Computed values

When a neutral vacant Ni site in MnNi₂₇O₂₈ in C2/m is calculated with r2SCAN+U, the change in net magnetic moment per vacancy is 0.00 μB.
We ran DFT-r2SCAN on a neutral vacant O site in ZnSc₄HfAs₆O₂₄ in Imm2 and found that its change in net magnetic moment per vacancy is 0.00 μB.